Compound, System, Method, Remark, (+2/+1) charge transition level above the VBM of monoclinic HfO2 [eV], (+2/+1) charge transition level below the CBM of monoclinic HfO2 [eV], Fermi level above the amorphous SiO2 VBM at which charge states +2 and +1 have equal formation energy [eV], Energy from the +2/+1 transition level up to the amorphous SiO2 CBM [eV]
"O vacancy near the interface between monoclinic HfO2(001) and amorphous SiO2, HfO2 on top", "interface 1, 1.5 Å deep in monoclinic HfO2, 3 bonds to Hf", DFT-HSE06, one site in one model; a lower state of another sort isn't counted; this method missed its lab check, 3.39, 2.29, 3.94, 3.54